First-principles data

Q: What does PBEsol give for MnNi3S4 [#215]?
A: The ΔEf is -0.58 eV per atom.

Q: What does r2SCAN give for AsGaS4 [#82]?
A: The bulk modulus B is 23 GPa.